{"formula": "fourth first-order saddle point for hydrolytic rupture of the Si-O bond of the Si(OH)₂F-OSiH₃ cluster (a model of SiO₂) in aqueous solution", "case": "2 further explicit waters, in pure water, associative path; at this point: Si-O breaks", "xc": "ωB97M-V/SMD//B3LYP-D4", "Wiberg bond order (WBO) of the silicon–oxygen bond to the leaving group": 0.24, "IAO net charge q(Si) of the central atom [e]": 1.95, "IAO-derived partial atomic charge on the O being displaced [e]": -0.87}
{"formula": "W5Si3", "sg": "I4/mcm", "case": "W5Si3-type structure, in shear on (110) along [001], other stresses relaxed", "xc": "r²SCAN", "deformation energy (1.4% strain in shear) [meV/atom]": 1.0, "deformation energy (3.5% strain in shear) [meV/atom]": 6.2, "deformation energy (7% strain in shear) [meV/atom]": 24.6, "deformation energy (10.5% strain in shear) [meV/atom]": 54.0, "deformation energy (14% strain in shear) [meV/atom]": 92.5, "deformation energy (17.5% strain in shear) [meV/atom]": 136.1}
{"formula": "alpha-quartz SiO2", "sg": "P3221", "case": "Tc on Si's site, net spin 1 μB at charge +2 and 2 μB at charge +1", "xc": "HSE", "ε(2+/+) − Ev [eV]": 0.68, "Ec − ε(2+/+) [eV]": 7.14}
{"formula": "corundum (aluminum oxide)", "case": "complex of a substitutional Cl impurity at the O site and a substitutional N impurity at the O site, charge +1, spin 1/2, about C1 symmetry, nucleus: Al with 5 O at 1.87 to 1.99 Å and 1 N at 1.93 Å, 1.93 Å from the atom with the most spin", "xc": "DD-PBE0 on HSE06 geometries", "remark": "the isotropic part lacks core polarization", "²⁷Al Fermi contact coupling A_iso [MHz]": -19.6, "²⁷Al dipolar hyperfine coupling b (A∥ = a_iso + 2b) [MHz]": 1.27}
{"formula": "amorphous Ga-Zn-O with Ga:Zn = 2:1", "case": "Zn atom (bonded to 4 O; 2.77 Å from the defect) at an O vacancy (charge 0; the missing O was bonded to 2 Ga and 2 Zn; nearest metals Ga at 1.6 Å, Ga at 1.8 Å, Zn at 2.5 Å, Zn at 2.6 Å and Zn at 2.8 Å)", "xc": "LAK on r²SCAN geometries", "remark": "such values missed their lab check; a learned potential made the glass", "⁶⁷Zn NQCC (C_Q) [MHz]": 23.7}
{"formula": "β-Si₃N₄(0001) with surface densities of 6.0 nm⁻² for NH₂ and 6.0 nm⁻² for NH", "case": "band of the Si-Cl stretch of Cl bonded to Si (one mode per cell) at the reacting site after the step N-H* + SiMe3Cl → N-SiMe2Cl* + CH4, cell area 1.5 nm²", "xc": "rev-vdW-DF2", "remark": "not checked against measurements; the product may have lower forms; less sure, as it couples to atoms that were held", "integrated IR absorption intensity per cell, polarised along the surface normal [km/mol]": 1.9}
{"formula": "MgZnO2", "sg": "Pmc21", "case": "Ru on Zn's site, an ordered alloy", "xc": "HSE", "d_min(Ru–O), q = +3 [angstrom]": 1.78, "distance of the Ru atom from the lattice site, charge +3 [angstrom]": 0.32, "d_min(Ru–O), q = +2 [angstrom]": 1.87, "distance of the Ru atom from the lattice site, charge +2 [angstrom]": 0.33, "d_min(Ru–O), q = +1 [angstrom]": 1.99, "distance of the Ru atom from the lattice site, charge +1 [angstrom]": 0.37}
{"formula": "HfZrO4", "sg": "Pc", "case": "Y on Zr's site next to interstitial H, polar orthorhombic phase, Hf and Zr in alternate (001) planes, charge +1, spin 1/2, about C1 symmetry, nucleus: Hf with 7 O at 2.05 to 2.22 Å, 2.15 Å from the atom with the most spin", "xc": "r²SCAN on HSE06 geometries", "remark": "a lower, rearranged state exists", "local spin population from Voronoi analysis [electrons]": -0.017}